Calculated properties

At the B2GP-PLYP-D3(BJ)//ωB97X-D3(BJ) level, the gas-phase dissociative electron attachment e⁻ + InBr3(OMe2) → InBr2(OMe2) + Br⁻ (remark: not checked against measurements) shows a thermodynamic energy threshold E_thr at 0 K of 0.19 eV. At the optB88-vdW//r²SCAN+rVV10 level, the reaction nPrCOOH → C4H7O2* + H* (by O-H scission, opening one of the surface's Si-O bonds; nPrCOOH = butanoic acid) on a-SiO2 with a surface OH coverage of 4.1 per nm² (1.45 nm² cell) (remark: r2SCAN+rVV10 missed its lab check on barriers; one patch of a glass that a learned potential made; the slab has a lower form) shows an activation barrier relative to the adsorbed state of 1.33 eV and a TS energy relative to separated reactants of -0.16 eV. According to B2GP-PLYP-D3(BJ)//ωB97X-D3(BJ), gaseous Nb(NEt2)2 (name: bis(diethylamido)niobium) (remark: not checked against measurements; spin-contaminated) has an AEA of 0.02 eV and an E(neutral) − E(anion) at the anion's equilibrium geometry of 0.02 eV. According to r²SCAN ΔSCF on r²SCAN+rVV10 geometries, a Si atom (bonded to 3 H and Si; one of 4 alike) of gaseous neopentasilane (Si5H12) (isolated molecule) has a binding energy Eb of the silicon 2p3/2 level with respect to the vacuum level on a scale anchored to one measured peak of 106.28 eV, a XPS chemical shift of Si 2p3/2 vs. Si bonded to 4 H in SiH4(g) of -0.82 eV, a ΔBE_initial(Si 2p3/2) vs. Si bonded to 4 H in SiH4(g) of 0.16 eV and a final-state contribution to the Si 2p3/2 core-level shift relative to Si bonded to 4 H in gas-phase SiH4 of -0.98 eV. According to r²SCAN + T-matrix and Boltzmann transport, Si_Al in B3 AlSb (charge +1, no free-carrier scattering) (remark: this method missed its lab check on dopants that give free carriers; the defect's scattering is probably a little low) has a phononic thermal conductivity at 300 K with 1 × 10¹⁷ defects per cubic centimeter of 62.8 W m-1 K-1, a lattice thermal conductivity κL (300 K, 1e18 defects/cm³) of 62.6 W m-1 K-1, a κL at 300 K with 1 × 10¹⁹ defects/cm³ of 60.5 W m-1 K-1, a 300 K lattice thermal conductivity at a defect density of 1E20 cm-3 of 48.1 W m-1 K-1 and a phonon heat conductivity for 1 × 10²¹ defects per cubic centimeter at 300 K of 26.1 W m-1 K-1. According to hybrid DFT (HSE06), In on Si's site next to interstitial Fe in diamond cubic Si (Fd-3m) (charge 0, spin 3/2, about C2v symmetry, nucleus: Fe with 9 Si at 2.42 to 2.81 Å and 1 In at 2.74 Å, part of the defect and with the most spin) (remark: transition-metal guests' couplings missed their lab check; the orbital term is left out, and may be large) has a smallest-magnitude eigenvalue of the iron-57 hyperfine A-tensor of -10.5 MHz, a ⁵⁷Fe hyperfine coupling constant A2 (principal values A1, A2, A3 in order of magnitude) of -12.5 MHz, a principal ⁵⁷Fe hyperfine coupling constant of largest magnitude of -18.2 MHz and a core-polarization contribution to the ⁵⁷Fe isotropic hyperfine coupling constant of -29.7 MHz. At the rev-vdW-DF2 on r²SCAN+rVV10 geometries level, one H2O molecule in a-Si2N2O (at one cell's lowest site, centred 2.35 Å from the nearest atom of the undisturbed glass, closest contact H to O 1.79 Å) (remark: not checked against measurements; a learned potential made the glass; for the intact gas, which may also react with the glass) shows an E(host + dissolved gas) − E(host) − E(free gas) of -0.38 eV. According to DFT (r2SCAN), boron-doped AlN, hexagonal BN-like polymorph with planarity enforced, 16.7% cation-site doping (clamped to the wurtzite phase's (0001) plane at +3% biaxial strain, one quasi-random Al40B8N48 cell) (remark: not checked against measurements) has a ΔE vs. wurtzite film of 255.3 meV per formula unit.